DFT results

Task: estimate the DFT (PBE) result for the (111) face of Ti2Ni (Fm-3m) (6.8 Å film).
Answer: surface formation energy 1.45 J m⁻²

Task: estimate the DFT (PBEsol) result for the (001) face of NbGaO4 (C2/m) (18.9 Å film).
Answer: surface formation energy 0.68 J m⁻²

Task: estimate the DFT (PBE) result for the (11-20) face of NbTiC (P3m1) (7.7 Å film).
Answer: surface formation energy 2.72 J m⁻²

Task: estimate the rev-vdW-DF2 result for the (10-10) face of TaVC2 (R-3m) (3.5 Å film) (remark: doubtful: it includes the strain energy of another functional's geometry).
Answer: surface formation energy 3.10 J m⁻²

Task: estimate the DFT (PBEsol) result for the (001) surface of AuAl (Pnma) (12.5 Å film).
Answer: surface formation energy 1.36 J m⁻²

Task: estimate the SevenNet-0 (machine-learned potential) result for the (110) face of CoCs3F6 (Fm-3m) (6.8 Å film) (remark: not the ground state; doubtful: the cells may differ in a second way, such as a distortion that only some of them made, so their differences needn't come from the stated change).
Answer: surface formation energy 0.22 J m⁻²

Q: What does revPBE give for the (110) face of chalcopyrite GaCuS2 (I-42d) (5.7 Å film) (remark: doubtful: it includes the strain energy of another functional's geometry)?
A: The surface formation energy is 0.30 J m⁻².

Task: estimate the MACE-MPA-0 (machine-learned potential) result for the (100) face of CuCo3 (I4/mmm) (5.2 Å film).
Answer: surface formation energy 2.19 J m⁻²

Task: estimate the DFT (PBE) result for the (11-20) face of Al2GaSb3 (P3m1) (8.8 Å film).
Answer: surface formation energy 0.49 J m⁻²

Task: estimate the DFT (PBE) result for the (010) face of Al6WTi (C2/m) (9.5 Å film).
Answer: surface formation energy 1.81 J m⁻²

Q: What does DFT (PBEsol) give for the (10-11) face of ilmenite KSbO3 (9.1 Å film)?
A: The surface formation energy is 0.65 J m⁻².

Q: What does DFT (PBEsol) give for the (010) surface of HfZr2N3 (C2/m) (14.4 Å film)?
A: The surface formation energy is 2.98 J m⁻².

Task: estimate the WC result for the (100) face of ReTaSi4 (C2/m) (15.8 Å film) (remark: doubtful: it includes the strain energy of another functional's geometry).
Answer: surface formation energy 2.38 J m⁻²

Q: What does DFT (PBE) give for the (11-20) surface of AuAg (R-3m) (4.4 Å film)?
A: The surface formation energy is 0.91 J m⁻².

Q: What does RPBE give for the (001) surface of epsilon-Ti2N (P42/mnm) (4.6 Å film)?
A: The surface formation energy is 2.51 J m⁻².

Q: What does DFT (PBE) give for the (010) surface of Sc3InN4 (C2/m) (6.5 Å film)?
A: The surface formation energy is 2.12 J m⁻².

Q: What does r2SCAN meta-GGA give for the (11-20) face of Sn2CuAuPd (P3m1) (4.4 Å film)?
A: The surface formation energy is 0.69 J m⁻².

Q: What does MACE-MPA-0 (machine-learned potential) give for the (11-20) face of TiMnAsSb (P3m1) (3.7 Å film)?
A: The surface formation energy is 0.74 J m⁻².

Task: estimate the r2SCAN meta-GGA result for the (100) face of ordered RuP0.5Sb0.5 (Pmn21) (9.4 Å film) (remark: doubtful: it includes the strain energy of another functional's geometry).
Answer: surface formation energy 1.25 J m⁻²

Q: What does DFT-LDA give for the (11-20) face of AlBN2 (P3m1) (7.1 Å film) (remark: doubtful: it includes the strain energy of another functional's geometry)?
A: The surface formation energy is 1.30 J m⁻².

Q: What does PET-OMAD-S+D3(BJ) (machine-learned potential) give for the (11-20) face of wurtzite ZnSe (7.9 Å film)?
A: The surface formation energy is 0.62 J m⁻².
In experiments on ZnSe (F-43m), the surface energy is 0.6 J/m² ((110) face, fracture energy, fracture experiments).

Task: estimate the r2SCAN+D4 result for the (10-10) surface of delafossite LaCuO2 (R-3m) (6.7 Å film).
Answer: surface formation energy 1.42 J m⁻²

Task: estimate the DFT (PBE) result for the (311) surface of Cu (Fm-3m) (10.7 Å film) (remark: doubtful: it includes the strain energy of another functional's geometry).
Answer: surface formation energy 1.71 J m⁻²
In experiments on Cu (Fm-3m), the mean surface energy is 1.65 J/m² (solid-vapour).

Task: estimate the DFT (PBE) result for the (10-10) face of WZ InP (14.6 Å film).
Answer: surface formation energy 0.51 J m⁻²
As measured, InP (F-43m) has a surface energy of 0.86 J/m² ((110) face, fracture surface energy).